Simulation summary

With MACE-MPA-0 (machine-learned potential), we obtain for Pb3Ti2SnO9 in Pm a bulk modulus B0 of 74 GPa.
With PBEsol, we obtain for SiSn in Imm2 (-2% uniaxial strain along [100]) a calculated Eg of 0.0 eV.
Calculations on Li5AgO2S in P4/mmm (ε = +1.5% along [100], all other strain components zero) with optB88-vdW yield an effective mass of electrons of 0.94 m₀.
Calculations on LaYAl2O6 in P-3m1 with revTPSS yield a heat of formation of -3.2 eV per atom.
With PET-OMat-S (machine-learned potential), we obtain for MoGeSi in P21/m a volume of 15 Å³ per atom.
With PBE, we obtain for TiHfCN in P4/mmm (uniaxial strain ε = -0.8% along [001]) a calculated Eg of 0.0 eV.
Calculations on GaAl3O6 in R-3 (R-3-ordered, unlike-pair fraction 50%) with revTPSS (remark: doubtful: it includes the strain energy of another functional's geometry) yield a heat of formation of -2.8 eV per atom.
With SevenNet-l3i5+D3(BJ) (machine-learned potential), we obtain for PbGeBr6 in P312 a heat of formation of -0.8 eV per atom.
With PBE, we obtain for sodium orthothiostannate in P-421c (uniaxial strain ε = +2% along [110]) a mean strain normal to the load axis of -0.346 %.
Calculations on Al2AsSb in R3m with PBEsol+D3(BJ) yield a volume of 26 Å³ per atom.
Calculations on Sn4C3Ge in P3m1 with rev-vdW-DF2 yield a volume of 19 Å³ per atom.
Calculations on LuGa2AlO6 in Cm with PBEsol (remark: doubtful) yield a harmonic average of the effective mass of holes over crystal directions of 2.774 m₀.